Computed values

- film of Na₂S₅(001) on GeAsSe(001): r2SCAN+rVV10 interfacial work of separation 0.20 J/m^2, smallest cross-interface atomic separation 3.02 Å, interfacial dipole -0.10 eV
- CuInSe₂(110) on top of AlInP₂(112) [zincblende (110)], coincidence cell 2: r2SCAN+rVV10 (remark: not checked against measurements) hole barrier from CuInSe₂ into AlInP₂ 0.65 eV, electron barrier from AlInP₂ into CuInSe₂ -1.13 eV
- crystalline NiPd on amorphous HfSiO4 with 7 O/nm² between them: r2SCAN (remark: a learned potential made the glass) work function of the metal surface exposed by separating the interface 5.752 eV, unrelaxed W_sep 1.225 J/m^2
- WC(101̄0) on a TlBr(110) substrate: r2SCAN+rVV10 with HSE06 band edges (remark: this method failed a lab check: a barrier's change between two metals on one substrate) φBn 1.32 eV, φBp 0.53 eV
- Cu on GaSb(110): r2SCAN interfacial energy 0.86 J/m^2
- amorphous P2Ti2O9 on 4H-SiC: dielectric-dependent PBE0 (remark: a learned potential made the glass) calculated band gap of the dielectric 6.029 eV
- Rh(001) on NaF(001) (rock salt structure): r2SCAN+rVV10 film–substrate separation 2.47 Å
- NbN on 6H-SiC(000-1): r2SCAN with HSE06 band edges (remark: this method failed its lab check) φBn 1.01 eV, φBp 1.90 eV